Calculated properties

| compound | symmetry | system | theory | remark | result |
|---|---|---|---|---|---|
| amorphous oxide of Ga and Zn in the atomic ratio 5:1 | - | O atom (bonded to 2 Ga and 2 Zn; 3.20 Å from the defect) at interstitial H (charge +1; as a hydroxyl; nearest metals Ga at 2.3 Å, Zn at 2.4 Å, Zn at 2.8 Å, Ga at 3.0 Å and Ga at 3.3 Å) | DFT (r2SCAN) | such values missed their lab check; a learned potential made the glass | NQCC C_Q for ¹⁷O -2.90 MHz; asymmetry ηQ of the quadrupole coupling tensor 0.60 |
| NO at the S site of a free-standing CdI2-type (1T) HfS2 monolayer | - | - | rev-vdW-DF2 | such values missed their lab check | acceptor level (0/-) above Ev 0.05 eV; acceptor level (0/-) below Ec 1.18 eV; ε(0/-1) vs. vacuum -6.47 eV |
| GeSe in the amorphous state | - | reaction Ge-Se + NH3 → Ge-NH2 + H-Se of one molecule with one Ge-Se bond, at one 2.4 Å bond picked as typical, with the attacked Ge bonded to 2 Se and 2 Ge, and the leaving Se to 2 Ge at an angle of 94° to the bond, before the molecule comes | r²SCAN+rVV10 | a learned potential made the glass | net charge on the attacked Ge by Bader partitioning 0.51 e; Bader charge on the leaving Se atom -0.62 e |
| non-crystalline In–Ga–Zn oxide with [In]:[Ga]:[Zn] = 4:1:1 | - | O atom (bonded to 3 In and 1 Ga; 3.10 Å from the defect) at an O vacancy holding one H (charge +1; as H on metal; the missing O was bonded to 3 In and 1 Zn; nearest metals In at 2.2 Å, In at 2.3 Å, Zn at 2.5 Å, In at 2.6 Å and Ga at 3.3 Å) | HSE06 on r²SCAN geometries | such values missed their lab check; a learned potential made the glass | NQCC C_Q for ¹⁷O 3.35 MHz |
| α-Ga2O3 | No. 167 | In substitutional on Ga, neutral | PBEsol (partly with r²SCAN force constants) + T-matrix | not checked against measurements | ν_res, lowest resonant scattering frequency of phonons, sharp or broad, from phase shifts 3.9 THz |
| α-quartz GeO2 | No. 152 | Ag substitutional on Ge | DD-RSH-CAM | less sure for a partly filled d or f shell; the host's gap may be too wide | acceptor level (0/-) above Ev 4.54 eV; acceptor level (0/-) below Ec 3.84 eV; double acceptor level (-/2-) above Ev 5.69 eV; double acceptor level (-/2-) below Ec 2.68 eV; triple acceptor level (2-/3-) above Ev 6.77 eV; triple acceptor level (2-/3-) below Ec 1.60 eV |
| Si0.5Ge0.5(100)-2×1 with 1 ML of Cl (one on every dimer atom) | - | O atom (bonded to Ru; one of 2 alike) of intact adsorbed RuO4, coverage 0.82 per nm² | r²SCAN ΔSCF on r²SCAN+rVV10 geometries | not checked against measurements; one random arrangement of the alloy; at best metastable, as a reacted form is lower; a bond of the surface opens; less sure, as electrons probably drifted into a level that the hole pulls down | O 1s XPS chemical shift referenced to the O atom bonded to Ru in the free RuO4 molecule -3.29 eV; final-state effect on the O 1s core-electron binding energy shift from O bonded to Ru in gaseous RuO4 -3.16 eV |
| α-cristobalite SiO2(101) with 4.9 single silanols per nm² | - | loss peak (mostly the O-H stretch of OH bonded to Hf; the higher in wavenumber of 2 such) in the infrared difference spectrum (after less before, reacting groups only, field normal to the surface, 20 cm-1 line width) of the step Hf-O-H* + Ti(OMe)4 → Hf-O-Ti(OMe)3* + MeOH (earlier: HfCl4 binds at O-H and loses Cl as HCl, then H2O replaces the grafted group's Cl with OH, releasing HCl (three times)), 1.6 nm² cell | r²SCAN+rVV10 | not checked against measurements; the product may have lower forms | decrease in IR intensity per cell (single-line equivalent, matched by peak height) 100 km/mol |
| gaseous BH(OtBu) | - | name: (tert-butoxo)hydridoboron | binary-encounter-Bethe (BEB) theory on G0W0 levels//ωB97X-D3(BJ) | not checked against measurements | Maxwellian EII rate coefficient at kT_e = 2 eV 4.2e-16 m³/s; Maxwellian EII rate coefficient at kT_e = 3 eV 2.9e-15 m³/s; Maxwellian EII rate coefficient at kT_e = 5 eV 1.9e-14 m³/s; Maxwellian EII rate coefficient at kT_e = 10 eV 1e-13 m³/s |
| Au4 cluster adsorbed on clean InP(110) | - | lowest form found, unreacted with the surface | DFT (PBEsol) | the same calculation in r2SCAN+rVV10 missed its lab check; rests on an intact structure that is metastable against reacting with the surface; the flat form isn't level | E_f/atom, referenced to the bulk metal 0.55 eV; per-atom atomisation energy of the adsorbed cluster into gas-phase atoms, leaving the clean slab 3.18 eV; reaction energy for dissociation into adsorbed fragments of 2 and 2 atoms 0.04 eV |
| second intermediate in the aqueous cleavage of the Zr-N bond of Zr(OH)3-NHZr(OH)3 (a cluster model of the oxidised surface of a nitride of Zr) by HF2⁻ | - | 3 further explicit waters, etchant at 1 mol/L, a path on which the metal first binds the new group; at this point: with the bond whole and a new group other than water on the metal | ωB97M-V/SMD//B3LYP-D4 | - | Wiberg index of the scissile Zr–N bond to the leaving group 0.50; IAO partial charge of the central Zr 1.80 e; IAO charge q(N) of the leaving atom -0.99 e |
| a-InGaZnO4 (low density, 5.24 g/cc) | - | O atom (bonded to 1 In and 2 Ga; 3.69 Å from the defect) at an O vacancy (charge +2; the missing O was bonded to 1 In and 2 Ga; nearest metals Ga at 2.0 Å, In at 2.6 Å, Zn at 2.8 Å, Ga at 2.8 Å and Ga at 3.2 Å) | LAK on r²SCAN geometries | such values missed their lab check; a learned potential made the glass; includes a lasting rearrangement of the glass | NQCC C_Q for ¹⁷O 4.84 MHz |
| reaction Ru(CO)2* → Ru(CO)* + CO* on Ru/Si-terminated CsCl-type RuSi(110) precovered with 8.2 SiCl per nm² | - | 0.97 nm² cell | r²SCAN+rVV10//rev-vdW-DF2 | the same calculation in rev-vdW-DF2 missed its lab check on clean surfaces' barriers; the layer rearranges into a higher form than its reference, and a lower one may exist; the layer rearranges into a lower form than its reference; the layer has a lower arrangement that the search missed; the barrier may be too high, as the path starts above the reactants' lowest state; the surface itself rearranges; the search may have missed a lower arrangement of the layer; the layer is metastable; no saddle was found on the path | energy of the highest point on the proposed reaction path with respect to the isolated adsorbed products 3.62 eV |
| wurtzite GaN | P63mc | Fe on Ga's site next to Mg on Ga's site, charge 0, Cs symmetry, local vibrational mode: the 2nd highest of 3, in a phonon gap | RPBE at r²SCAN's lattice | its lab check passed, but had no case like this | harmonic wavenumber 364 cm-1 |
| pristine Ta-terminated θ-TaN (0001) surface | - | ordered monolayer of the thiol C4H10S (R-SH → RS* + ½ H2, R = butyl), 3.84 molecules per nm², 2 per cell | rev-vdW-DF2 | this kind of calculation missed its lab check | film thickness from the topmost atom of the uncoated substrate to the topmost atom of the monolayer, ignoring hydrogen 5.5 Å |
| P_Co substitutional defect at the coincidence-site interface of B20-type CoSi(001) and N-terminated TiN(111) | - | one solute atom per 1.15 nm², matched at 6:15 surface cells, rotated by 0°, TiN strained by 1.5% and -2.4% | DFT (r2SCAN) | not checked against measurements; an idealized interface, with no sites tried inside the TiN; r2SCAN probably overstates its magnetism; may not be fully relaxed; the host has moments that may be an artifact; the interface was relaxed in a higher electronic state; the solute relaxes over 1 Å off that site | segregation energy at the most stable site, relative to a substitutional site in bulk CoSi (negative = favorable segregation) -3.59 eV |